First-principles data

Formula & Symmetry & Case & Functional & Result \\
\hline
2H-SiC & P63mc & -0.5% uniaxial strain along [0001] & Tersoff (force field) & energy relative to the unstrained structure 0.442 meV atom⁻¹; uniaxial stress (tension positive) -2.813 GPa \\
Ga3AlN4 & Cm, monoclinic & -2% biaxial strain in the (010) plane & SevenNet-l3i5 (machine-learned potential) & energy relative to the unstrained structure 9.969 meV atom⁻¹; average in-plane stress (σxx + σyy)/2 (tensile > 0) -7.008 GPa \\
Cs3Rb2Br2I3 & I4/mmm, tetragonal & +2.4% uniaxial strain along [001], other dimensions held & PET-OMAD-S (machine-learned potential) & energy relative to the unstrained structure 2.007 meV atom⁻¹; uniaxial stress (tension positive) 0.506 GPa \\
high quartz (SiO2) & - & +4.5% uniaxial strain along [1-100], other dimensions held & DFT-PBE & energy relative to the unstrained structure 16.82 meV atom⁻¹; uniaxial stress (tension positive) 8.871 GPa \\